Calculated properties

formula & case & theory & remark & result \\
\hline
a-In-Ga-O (cation ratio In:Ga = 2:1) & O atom (bonded to 4 In; 2.78 Å from the defect) at an O vacancy holding one H (charge -1; as H on metal; the missing O was bonded to 2 In and 1 Ga; nearest metals In at 1.6 Å, Ga at 1.8 Å, In at 2.2 Å, In at 3.5 Å and In at 3.5 Å) & LAK on r2SCAN geometries & such values missed their lab check; a learned potential made the glass; it may ionize in a larger cell; metals trap two of the electrons, and in HSE06 such forms are almost never as stable as charge +1; the sign means little, as η is near 1 & ¹⁷O NMR quadrupolar coupling parameter C_Q 2.11 MHz \\
non-crystalline In–Ga–Zn oxide with [In]:[Ga]:[Zn] = 2:1:3 & O atom (bonded to 2 In and 2 Zn; 3.25 Å from the defect) at an O vacancy (charge +2; the missing O was bonded to 1 In, 1 Ga and 2 Zn; nearest metals Zn at 2.2 Å, Ga at 2.3 Å, Zn at 2.4 Å, In at 2.6 Å and Zn at 3.4 Å) & LAK on r2SCAN geometries & such values missed their lab check; a learned potential made the glass & ¹⁷O NMR quadrupolar coupling parameter C_Q -2.25 MHz \\
a-Ga-Zn-O (cation ratio Ga:Zn = 2:1) & O atom (bonded to 3 Ga at 1.86 to 1.94 Å), undefected host, quenched structure no. 3 & r2SCAN with semicore states & such values missed their lab check; a learned potential made the glass & ¹⁷O NMR quadrupolar coupling parameter C_Q 6.42 MHz \\
non-crystalline In–Ga–Zn oxide with [In]:[Ga]:[Zn] = 10:1:1 & O atom (bonded to 3 In; to 2 In and 1 Ga without the defect; 3.82 Å from the defect) at interstitial H (charge +1; as a hydroxyl; nearest metals In at 2.5 Å, In at 2.6 Å, In at 2.6 Å, In at 2.8 Å and In at 3.1 Å) & r2SCAN meta-GGA & such values missed their lab check; a learned potential made the glass; includes a lasting rearrangement of the glass & ¹⁷O NMR quadrupolar coupling parameter C_Q -5.18 MHz; EFG tensor asymmetry 0.89 \\
non-crystalline In–Ga–Zn oxide with [In]:[Ga]:[Zn] = 2:3:1 & O atom (bonded to 2 Ga and 1 Zn; 3.28 Å from the defect) at an O vacancy (charge 0; the missing O was bonded to 1 In, 2 Ga and 1 Zn; nearest metals In at 1.6 Å, Ga at 1.7 Å, Ga at 2.3 Å, Zn at 2.8 Å and Ga at 3.4 Å) & r2SCAN meta-GGA & such values missed their lab check; a learned potential made the glass & ¹⁷O NMR quadrupolar coupling parameter C_Q 5.53 MHz; EFG tensor asymmetry 0.52 \\
a-In-Ga-O (cation ratio In:Ga = 1:5) & O atom (bonded to 1 In and 2 Ga at 1.84 to 2.18 Å), undefected host, quenched structure no. 3 & LAK on r2SCAN geometries & such values missed their lab check; a learned potential made the glass & ¹⁷O NMR quadrupolar coupling parameter C_Q -5.34 MHz \\
a-Ga-Zn-O (cation ratio Ga:Zn = 5:1) & O atom (bonded to 2 Ga and 1 Zn; 3.14 Å from the defect) at interstitial H (charge +1; as a hydroxyl; nearest metals Ga at 2.5 Å, Ga at 2.6 Å, Ga at 2.6 Å, Ga at 2.7 Å and Ga at 3.3 Å) & r2SCAN meta-GGA & such values missed their lab check; a learned potential made the glass; includes a lasting rearrangement of the glass & ¹⁷O NMR quadrupolar coupling parameter C_Q 3.74 MHz; EFG tensor asymmetry 0.36 \\
a-Ga-Zn-O (cation ratio Ga:Zn = 1:1) & O atom (neighbours Zn at 1.88 Å (which has 4 O), Zn at 1.96 Å (4 O), Zn at 1.97 Å (4 O), Zn at 2.04 Å (3 O); 3.03 Å from the defect) at interstitial H (charge -1; as H on metal; nearest metals Zn at 1.6 Å, Ga at 2.1 Å, Ga at 2.4 Å, Zn at 3.0 Å and Zn at 3.1 Å) & r2SCAN meta-GGA & such values missed their lab check; a learned potential made the glass; usually not the lowest form at this charge & ¹⁷O NMR quadrupolar coupling parameter C_Q -1.77 MHz; EFG tensor asymmetry 0.56 \\
non-crystalline In–Ga–Zn oxide with [In]:[Ga]:[Zn] = 1:4:1 & O atom (bonded to 1 In and 2 Ga; 2.43 Å from the defect) at an O vacancy (charge +2; the missing O was bonded to 3 Ga; nearest metals Ga at 1.6 Å, Ga at 2.3 Å, Ga at 3.0 Å, Ga at 3.2 Å and Ga at 3.3 Å) & r2SCAN meta-GGA & such values missed their lab check; a learned potential made the glass; includes a lasting rearrangement of the glass; the sign means little, as η is near 1 & ¹⁷O NMR quadrupolar coupling parameter C_Q -6.01 MHz; EFG tensor asymmetry 0.95 \\
non-crystalline In–Ga–Zn oxide with [In]:[Ga]:[Zn] = 1:1:2 & O atom (neighbours Ga at 1.88 Å (which has 5 O), In at 2.04 Å (5 O), In at 2.18 Å (4 O); 3.87 Å from the defect) at an O vacancy with one H 3.1 Å away (charge -1; as H on metal; the missing O was bonded to 1 In, 1 Ga and 2 Zn; the metals nearest to the vacant site are In at 1.7 Å, In at 2.1 Å, Zn at 2.2 Å, Ga at 2.7 Å and Zn at 3.2 Å) & HSE06 on r2SCAN geometries & such values missed their lab check; a learned potential made the glass; metals trap two of the electrons, and in HSE06 such forms are almost never as stable as charge +1; includes a lasting rearrangement of the glass & ¹⁷O NMR quadrupolar coupling parameter C_Q 3.69 MHz; EFG tensor asymmetry 0.55 \\
non-crystalline In–Ga–Zn oxide with [In]:[Ga]:[Zn] = 3:2:1 & O atom (bonded to 3 Ga at 1.87 to 1.93 Å), undefected host, quenched structure no. 6 & LAK on r2SCAN geometries & such values missed their lab check; a learned potential made the glass & ¹⁷O NMR quadrupolar coupling parameter C_Q 5.27 MHz \\
am-In2O3 & O atom (bonded to 4 In; 2.75 Å from the defect) at an O vacancy holding one H (charge +1; as H on metal; the missing O was bonded to 4 In; nearest metals In at 2.1 Å, In at 2.1 Å, In at 2.4 Å, In at 2.5 Å and In at 3.5 Å) & LAK on r2SCAN geometries & such values missed their lab check; a learned potential made the glass & ¹⁷O NMR quadrupolar coupling parameter C_Q -1.95 MHz \\